DFT results

At the TM level, Pd2Si [P4/nmm] shows a near-Fermi-level density of states (DOS, window half-width ≈ 0.2 eV) of 0.134 states/eV per atom.
At the r2SCAN+rVV10 level, CuPtF6 [R-3] shows a near-Fermi-level density of states (DOS, window half-width ≈ 0.2 eV) of 0.646 states/eV per atom, an electron spin polarization in an energy window around E_F of -100 % and a maximum local spin moment of 0.794 μB.
According to HSE, La3Ag3In (001) [P-1] (14.6 Å film) has a near-Fermi-level density of states (DOS, window half-width ≈ 0.2 eV) of 0.767 states/eV per atom.
According to HSE, the (001) surface of BaPdZn2 [Cmcm] (11.3 Å film) has a near-Fermi-level density of states (DOS, window half-width ≈ 0.2 eV) of 0.404 states/eV per atom.
At the GGA-PBEsol level, PuB12 (001) [Fm-3m] (11.1 Å film) shows a near-Fermi-level density of states (DOS, window half-width ≈ 0.2 eV) of 0.298 states/eV per atom, an electron spin polarization in an energy window around E_F of 33.25 % and a maximum local spin moment of 4.266 μB.
According to vdW-DF-cx, a (10-11)-oriented film of CoPt4 (about 7 Å thick ({733} on the underlying cubic axes), with Ir for the outermost Pt) has a near-Fermi-level density of states (DOS, window half-width ≈ 0.2 eV) of 1.550 states/eV per atom, an electron spin polarization in an energy window around E_F of -10.61 % and a maximum local spin moment of 1.902 μB.
At the HSE level, Nb8Rh [I4/mmm] shows a near-Fermi-level density of states (DOS, window half-width ≈ 0.2 eV) of 0.725 states/eV per atom.
According to r²SCAN, HfCrP (001) [Pnma] (14.9 Å film) has a near-Fermi-level density of states (DOS, window half-width ≈ 0.2 eV) of 0.633 states/eV per atom, an electron spin polarization in an energy window around E_F of 24.42 % and a maximum local spin moment of 1.694 μB.
According to HISS, YTi2Al4 (100) [I4/mmm] (6.8 Å film) has a near-Fermi-level density of states (DOS, window half-width ≈ 0.2 eV) of 0.648 states/eV per atom.
According to GGA-PBEsol, the (010) surface of CeCoC2 [Cc] (7.8 Å film) has a near-Fermi-level density of states (DOS, window half-width ≈ 0.2 eV) of 1.331 states/eV per atom.
According to DFT-LDA, a (100)-oriented film of VWRu (about 8 Å thick, with Os for the outermost Ru) has a near-Fermi-level density of states (DOS, window half-width ≈ 0.2 eV) of 0.991 states/eV per atom.
At the GGA-PBEsol level, HP-LaPdSn (10-10) (13.1 Å film) shows a near-Fermi-level density of states (DOS, window half-width ≈ 0.2 eV) of 0.519 states/eV per atom.